Simulation summary

We ran PBEsol on triclinic InAsSSe3 (space group #1) (remark: doubtful) and found that its direction-averaged optical dielectric constant is 9.433 and its directionally averaged long-wavelength refractive index is 3.071.
We ran PBEsol on trigonal Rb2PbCl6 (space group #164) (remark: doubtful) and found that its direction-averaged optical dielectric constant is 3.407 and its directionally averaged long-wavelength refractive index is 1.846.
When rhombohedral Na2SnGeI6 (space group #146) is calculated with EV93 (remark: doubtful), the direction-averaged optical dielectric constant is 6.388 and the directionally averaged long-wavelength refractive index is 2.527.
When rhombohedral Mg2CdZnSe4 (space group #160) is calculated with r2SCAN (remark: doubtful), the direction-averaged optical dielectric constant is 7.755 and the directionally averaged long-wavelength refractive index is 2.785.
When monoclinic CdZn3Se2STe (space group #8) is calculated with PBEsol (remark: doubtful), the direction-averaged optical dielectric constant is 7.806 and the directionally averaged long-wavelength refractive index is 2.794.
When monoclinic CaGa2SiPN3 (space group #8) is calculated with r2SCAN, the direction-averaged optical dielectric constant is 6.670 and the directionally averaged long-wavelength refractive index is 2.583.
We ran PBEsol on half-Heusler TiPtGe (space group #216) (remark: doubtful) and found that its direction-averaged optical dielectric constant is 19.17 and its directionally averaged long-wavelength refractive index is 4.378.
We ran PBEsol on monoclinic Au2Sc2SeS3 (space group #8) (remark: doubtful) and found that its direction-averaged optical dielectric constant is 8.120 and its directionally averaged long-wavelength refractive index is 2.849.
We ran LDA on RbAg2H2F (space group I4/mmm) (remark: doubtful) and found that its direction-averaged optical dielectric constant is 9.512 and its directionally averaged long-wavelength refractive index is 3.084.
When Rb2SrOsO6 (space group Fm-3m) is calculated with PBEsol (remark: doubtful), the direction-averaged optical dielectric constant is 4.313 and the directionally averaged long-wavelength refractive index is 2.077.
We ran PBEsol on orthorhombic ordered In0.25Al0.75Sb (space group #25) (remark: doubtful) and found that its direction-averaged optical dielectric constant is 13.05 and its directionally averaged long-wavelength refractive index is 3.612.
When tetragonal ZnCN2 (space group #122) (uniaxially strained by -1.5% along [110], zero transverse strain) is calculated with r2SCAN+D3(BJ)-ATM, the direction-averaged optical dielectric constant is 3.489 and the directionally averaged long-wavelength refractive index is 1.868.
We ran PBEsol on monoclinic Li2PbGeTe2SSe (space group #8) (remark: doubtful) and found that its direction-averaged optical dielectric constant is 11.92 and its directionally averaged long-wavelength refractive index is 3.453.
When monoclinic K4SiCN4 (space group #12) is calculated with r2SCAN+D4, the direction-averaged optical dielectric constant is 2.871 and the directionally averaged long-wavelength refractive index is 1.694.
When tetragonal ordered Zn0.4Cd0.6Te (space group #119) is calculated with PBEsol (remark: doubtful: two programs disagree under PBEsol), the direction-averaged optical dielectric constant is 9.108 and the directionally averaged long-wavelength refractive index is 3.018.
We ran PBEsol on orthorhombic CsRbAuBi (space group #40) (remark: doubtful) and found that its direction-averaged optical dielectric constant is 8.435 and its directionally averaged long-wavelength refractive index is 2.904.
We ran PBEsol on monoclinic BaCa2Pb3S6 (space group #12) and found that its direction-averaged optical dielectric constant is 7.753 and its directionally averaged long-wavelength refractive index is 2.784.
We ran PBEsol on rhombohedral Sr3Sc4O9 (space group #166) and found that its direction-averaged optical dielectric constant is 4.431, its directionally averaged long-wavelength refractive index is 2.105 and its ne − no is 0.086.
We ran LDA on tetragonal CdGa2O4 (space group #111) ((001)-plane biaxial strain: +2.4%, cell clamped out of plane) (remark: doubtful) and found that its direction-averaged optical dielectric constant is 4.104 and its directionally averaged long-wavelength refractive index is 2.026.
We ran PBEsol on tetragonal Li2InGaTe4 (space group #121) (remark: doubtful) and found that its direction-averaged optical dielectric constant is 7.946 and its directionally averaged long-wavelength refractive index is 2.819.
We ran PBEsol on cubic Cs2AgRhF6 (space group #225) (remark: doubtful) and found that its direction-averaged optical dielectric constant is 3.583 and its directionally averaged long-wavelength refractive index is 1.893.
We ran r2SCAN on rhombohedral ScPO3 (space group #160) and found that its direction-averaged optical dielectric constant is 3.541, its directionally averaged long-wavelength refractive index is 1.882 and its ne − no is -0.131.
We ran PBEsol+U on orthorhombic Zn3Se2Te (space group #44) (remark: doubtful) and found that its direction-averaged optical dielectric constant is 7.675 and its directionally averaged long-wavelength refractive index is 2.770.
We ran AK13 on tetragonal SrAl2S4 (space group #97) and found that its direction-averaged optical dielectric constant is 3.750, its directionally averaged long-wavelength refractive index is 1.936 and its ne − no is 0.112.